Calculated properties

At the r²SCAN, intrinsic part, bands filled at 300 K level, Mo3Os2C (P4132) shows a SHC for spin along the spin-current direction (r2SCAN) of 0 ħ/e S/cm and a spin Hall conductivity (r2SCAN) of 109 ħ/e S/cm.
At the r²SCAN, intrinsic part, bands filled at 300 K level, Zr2NiGa3 (Cm, No. 8) shows a SHC for spin along the spin-current direction (r2SCAN) of 190 ħ/e S/cm and a spin Hall conductivity (r2SCAN) of -2 ħ/e S/cm.